DFT results

C9H6O3OsTe (P21/c) by r2SCAN+rVV10 → dNN(H–C) 1.08 Å, dNN(C–O) 1.14 Å, smallest carbon–carbon separation d_min 1.39 Å, dNN(Os–H) 1.67 Å, dNN(C–Te) 2.14 Å
Y2Rh5Zn5 (Pmmm) by r²SCAN → dNN(Rh–Zn) 2.50 Å, smallest zinc–zinc separation d_min 2.51 Å, dNN(Y–Zn) 2.97 Å
Y5Rh4Ir (P4/mmm) by r²SCAN → dNN(Y–Ir) 2.95 Å, dNN(Y–Rh) 2.95 Å
KBaYBr6 (P-31c) by r2SCAN+rVV10 → dNN(Y–Br) 2.80 Å, dNN(Ba–Br) 3.21 Å, dNN(K–Br) 3.26 Å
CaZn (Pnma) by r²SCAN → smallest zinc–zinc separation d_min 2.57 Å, dNN(Ca–Zn) 3.08 Å
Sc4RuIn (C2/c) by r²SCAN → dNN(Sc–Ru) 2.60 Å, dNN(Sc–In) 3.01 Å
Pd2GaTe (P21/c) by r²SCAN → dNN(Pd–Ga) 2.53 Å, dNN(Pd–Te) 2.66 Å
KLiVCl6 (C2) by r2SCAN+U+rVV10 → dNN(V–Cl) 2.31 Å, dNN(Li–Cl) 2.47 Å, dNN(K–Cl) 3.07 Å
AgCuRuO4 (Imma) by r²SCAN → dNN(Cu–O) 1.95 Å, dNN(Ru–O) 1.97 Å, dNN(Ag–O) 2.23 Å
Cs2SrAs2O7 (C2/c) by r²SCAN → dNN(As–O) 1.66 Å, dNN(Sr–O) 2.49 Å, dNN(Cs–O) 3.06 Å
La2Rh4AuSn3 (P-4m2) by r²SCAN → dNN(Rh–Sn) 2.58 Å, dNN(Rh–Au) 2.71 Å, dNN(La–Rh) 3.28 Å
BaMg5Zn2 (Immm) by r²SCAN → dNN(Mg–Zn) 2.74 Å, dNN(Ba–Zn) 3.52 Å
Hf3CoSi3 (C2/m) by r²SCAN → dNN(Co–Si) 2.23 Å, smallest silicon–silicon separation d_min 2.39 Å, dNN(Hf–Si) 2.66 Å
Mn3Rh12Ir (P4/mmm) by r²SCAN → dNN(Mn–Rh) 2.68 Å, dNN(Rh–Ir) 2.68 Å, smallest rhodium–rhodium separation d_min 2.68 Å
PtAlTeO6 (P42nm) by r²SCAN → dNN(Al–O) 1.90 Å, dNN(Te–O) 2.01 Å, dNN(Pt–O) 2.02 Å
HfZr5Al3 (P63/mcm) by r²SCAN → dNN(Zr–Al) 2.81 Å, smallest hafnium–hafnium separation d_min 2.96 Å, smallest zirconium–zirconium separation d_min 2.96 Å
TlCu(SO4)2 (P-3) by r²SCAN → dNN(S–O) 1.46 Å, dNN(Cu–O) 1.98 Å, dNN(Tl–O) 2.94 Å
Ba2RhGa (R3m) by r2SCAN+rVV10 → dNN(Rh–Ga) 2.53 Å, dNN(Ba–Rh) 3.34 Å, dNN(Ba–Ga) 3.35 Å
U3Cu3Sn4 (I-43d) by r²SCAN → dNN(Cu–Sn) 2.68 Å, dNN(U–Cu) 2.94 Å
LiAgAl (P3m1) by r²SCAN → dNN(Ag–Al) 2.68 Å, dNN(Li–Ag) 2.68 Å, smallest lithium–lithium separation d_min 2.68 Å
Co2Zr3B2N3 (I4/mmm) by r²SCAN → dNN(B–N) 1.52 Å, dNN(Co–B) 2.01 Å, dNN(Zr–N) 2.13 Å
BaSrAg4 (Immm) by r²SCAN → smallest silver–silver separation d_min 2.77 Å, dNN(Sr–Ag) 3.45 Å, dNN(Ba–Ag) 3.47 Å
RbK2AlSb2 (Ibam) by r2SCAN+rVV10 → dNN(Al–Sb) 2.75 Å, dNN(K–Sb) 3.43 Å, smallest rubidium–rubidium separation d_min 3.58 Å
Ti4CoNi (F-43m) by r²SCAN → dNN(Ti–Co) 2.42 Å, dNN(Ti–Ni) 2.56 Å
RbEuPO4 (Pnma) by r²SCAN → dNN(P–O) 1.54 Å, dNN(Eu–O) 2.56 Å, dNN(Rb–O) 2.77 Å
K2PdTe2 (Immm) by r2SCAN+rVV10 → dNN(Pd–Te) 2.66 Å, dNN(K–Te) 3.50 Å
Na2FeS2 (Ibam) by r²SCAN → dNN(Fe–S) 2.33 Å, dNN(Na–S) 2.80 Å
Rb8AuI4Br3 (R-3m) by r2SCAN+rVV10 → dNN(Rb–Br) 3.45 Å, dNN(Rb–Au) 3.47 Å, dNN(Rb–I) 3.61 Å
Ti8PdAu3 (P4/mmm) by r²SCAN → dNN(Ti–Pd) 2.73 Å, smallest titanium–titanium separation d_min 2.80 Å, dNN(Ti–Au) 2.84 Å
NaTlMnI6 (P312) by r2SCAN+U+rVV10 → dNN(Mn–I) 2.90 Å, dNN(Tl–I) 3.05 Å, dNN(Na–I) 3.07 Å
Ni2Zn2Ga (C2/m) by r²SCAN → dNN(Ni–Ga) 2.45 Å, smallest zinc–zinc separation d_min 2.46 Å
PdGa2I8 (C2/m) by r2SCAN+rVV10 → dNN(Ga–I) 2.49 Å, dNN(Pd–I) 2.64 Å